DFT results

| crystal | symmetry | case | method | remark | formation energy [eV] |
|---|---|---|---|---|---|
| rhombohedral SnCdSeTe | #160 | neutral tin-site vacancy (VSn), 28-atom host supercell, chemical potentials taken from the elemental phases | PBEsol | - | 0.64 |
| trigonal MgZnO₂ | #156 | neutral zinc on the magnesium site (ZnMg), in-plane strain: -1.5% biaxial, plane: (0001), cell size: 36 atoms, μi = μi(pure element) | PET-OMat-S (machine-learned potential) | - | 2.36 |
| tetragonal GeSc₂Te₄ | #119 | neutral germanium on the scandium site (GeSc) (site 2 of 2), 35-atom host supercell, chemical potentials taken from the elemental phases | PBE | - | 3.19 |
| trigonal InGa₄AlP₆ | #156 | neutral aluminum on the phosphorus site (AlP) (site 2 of 6), 36-atom host supercell, chemical potentials taken from the elemental phases | r²SCAN | - | 2.92 |
| 2H-CrSe₂ | - | neutral interstitial boron atom (Bᵢ), in-plane strain: +1% biaxial, plane: (0001), cell size: 24 atoms, μ_Se at the Se-rich limit | r²SCAN | doubtful: it includes the strain energy of another functional's geometry | 1.45 |
| In2CTe | R3m | neutral In vacancy (3-fold site), under -1% of biaxial strain in the (0001) plane (on the ordered crystal's own axes), 28-atom cell, from the pure elements | PBE+D3(BJ) | doubtful: it includes the strain energy of another functional's geometry | 3.55 |
| trigonal InScN₂ | #156 | neutral indium-site vacancy (VIn), 36-atom host supercell, chemical potentials taken from the elemental phases | SevenNet-l3i5 (machine-learned potential) | - | 4.99 |
| rhombohedral Ge₃Si₃N₈ | #146 | neutral interstitial oxygen atom (Oᵢ), 28-atom host supercell, chemical potentials taken from the elemental phases | RPBE | doubtful: it includes the strain energy of another functional's geometry | 1.23 |